Computed values

| Compound | Symmetry | System | Method | Result | lab value |
|---|---|---|---|---|---|
| Na2CuO2 | Cmc21 | - | r2SCAN meta-GGA | density 3.88 g cm⁻³; E_hull (compound itself excluded from the hull) 12 meV atom⁻¹; E_coh 3.58 eV per atom | - |
| Y6As5S | C2/m | - | r2SCAN meta-GGA | density 5.39 g cm⁻³; E_hull (compound itself excluded from the hull) -4 meV atom⁻¹; E_coh 5.43 eV per atom; electronic DOS g(EF) 0.16 per eV per atom | - |
| TlFe2Cl6 | P-31m | - | r2SCAN meta-GGA | density 3.58 g cm⁻³; E_hull (compound itself excluded from the hull) 15 meV atom⁻¹; E_coh 3.28 eV per atom | - |
| SrAg6Si2 | P4/mmm | - | r2SCAN meta-GGA | density 7.69 g cm⁻³; E_hull (compound itself excluded from the hull) 27 meV atom⁻¹; E_coh 3.30 eV per atom; electronic DOS g(EF) 0.27 per eV per atom | - |
| Ca3IrN3 | Cmcm | - | r2SCAN meta-GGA | density 5.41 g cm⁻³; E_hull (compound itself excluded from the hull) -12 meV atom⁻¹; E_coh 4.80 eV per atom; electronic DOS g(EF) 0.42 per eV per atom | - |
| Sr2ZnS3 | Pnma | - | r2SCAN meta-GGA | density 3.94 g cm⁻³; E_hull (compound itself excluded from the hull) 36 meV atom⁻¹; E_coh 4.25 eV per atom | - |
| Y5Si2Sb2 | Cmce | - | r2SCAN meta-GGA | density 5.26 g cm⁻³; E_hull (compound itself excluded from the hull) -8 meV atom⁻¹; E_coh 4.97 eV per atom; electronic DOS g(EF) 0.69 per eV per atom | - |
| Co2Al | P4/mmm | - | r2SCAN meta-GGA | density 7.06 g cm⁻³; E_hull (compound itself excluded from the hull) 40 meV atom⁻¹; E_coh 4.67 eV per atom; electronic DOS g(EF) 0.54 per eV per atom | - |
| Sc2Cu2P3 | C2/m | - | r2SCAN meta-GGA | density 4.63 g cm⁻³; E_hull (compound itself excluded from the hull) 34 meV atom⁻¹; E_coh 4.72 eV per atom; electronic DOS g(EF) 0.08 per eV per atom | - |
| Ca3CdSn3 | C2/m | - | r2SCAN meta-GGA | density 4.83 g cm⁻³; E_hull (compound itself excluded from the hull) 35 meV atom⁻¹; E_coh 3.09 eV per atom; electronic DOS g(EF) 0.39 per eV per atom | - |
| Sc5Sn3 | P63/mcm | - | r2SCAN meta-GGA | density 5.15 g cm⁻³; E_hull (compound itself excluded from the hull) -82 meV atom⁻¹; E_coh 4.47 eV per atom; electronic DOS g(EF) 0.61 per eV per atom | - |
| ScHf2Sn | Cmcm | - | r2SCAN meta-GGA | density 9.26 g cm⁻³; E_hull (compound itself excluded from the hull) -23 meV atom⁻¹; E_coh 5.44 eV per atom; electronic DOS g(EF) 0.52 per eV per atom | - |
| EuGdCuO4 | I4mm | - | r2SCAN+U | density 8.06 g cm⁻³; E_hull (compound itself excluded from the hull) 0 meV atom⁻¹ | - |
| Ti5CN4 | R-3m | - | r2SCAN meta-GGA | density 5.32 g cm⁻³; E_hull (compound itself excluded from the hull) 11 meV atom⁻¹; E_coh 6.78 eV per atom; electronic DOS g(EF) 0.39 per eV per atom | - |
| Ba3MnO5 | I4/mcm | - | r2SCAN+U | density 5.83 g cm⁻³; E_hull (compound itself excluded from the hull) 52 meV atom⁻¹ | - |
| LuHgIn | P63mc | - | r2SCAN meta-GGA | density 11.38 g cm⁻³; E_hull (compound itself excluded from the hull) -34 meV atom⁻¹; electronic DOS g(EF) 0.15 per eV per atom | - |
| Li6Sr5 | Cmmm | - | DFT (PBEsol) | density 2.00 g cm⁻³; E_hull (compound itself excluded from the hull) 42 meV atom⁻¹; electronic DOS g(EF) 0.74 per eV per atom | - |
| HfZr3O8 | P-1 | - | r2SCAN meta-GGA | density 6.84 g cm⁻³; E_hull (compound itself excluded from the hull) 0 meV atom⁻¹; E_coh 7.60 eV per atom | - |
| niobium monoarsenide | Pnma | - | r2SCAN meta-GGA | density 7.71 g cm⁻³; E_hull (compound itself excluded from the hull) 69 meV atom⁻¹; E_coh 5.37 eV per atom; electronic DOS g(EF) 0.36 per eV per atom | NbAs (tetragonal, I41md): density 7.93 g/cm³ |
| NaLiAs2S4 | P1 | - | r2SCAN+rVV10 | density 3.02 g cm⁻³; E_hull (compound itself excluded from the hull) 6 meV atom⁻¹; E_coh 3.36 eV per atom | - |
| ilmenite-type LiNbO3 | R-3 | - | r2SCAN meta-GGA | density 4.41 g cm⁻³; E_hull (compound itself excluded from the hull) 31 meV atom⁻¹; E_coh 6.07 eV per atom | LiNbO3 (R3c): density 4.7 g/cm³ (single crystal, Li-deficient) |
| Ga2Se5 | C2/m | - | r2SCAN+D4 | density 5.05 g cm⁻³; E_hull (compound itself excluded from the hull) 36 meV atom⁻¹ | - |
| BaLaGa3O7 | Cmm2 | - | r2SCAN meta-GGA | density 5.49 g cm⁻³; E_hull (compound itself excluded from the hull) -7 meV atom⁻¹; E_coh 5.54 eV per atom | - |
| Pt7Au2 | P-3m1 | no spin | r2SCAN+rVV10 | density 20.88 g cm⁻³; E_coh 5.59 eV per atom; electronic DOS g(EF) 1.413 per eV per atom | - |